| formula | case | method | remark | result |
|---|---|---|---|---|
| F diffusion along the coincidence interface of Ir(111) with Ta-terminated WC-type TaN(0001) | periodic interface cell with 16:13 surface cells, 13.9° between the lattices, TaN strain 2.7% × 2.7% | RPBE | the same calculation in r2SCAN missed its lab check; an idealized interface | migration activation energy Em of the F interstitial along [-101] 3.46 eV; migration activation energy Em of the F interstitial along [1-21] 3.46 eV |
| GB diffusion of F in bcc W (along the Σ5(310)[001] STGB) | - | RPBE | the same calculation in r2SCAN missed its lab check | migration activation energy Em of the F interstitial along [001] 0.56 eV; migration activation energy Em of the F interstitial along [1-30] 1.32 eV |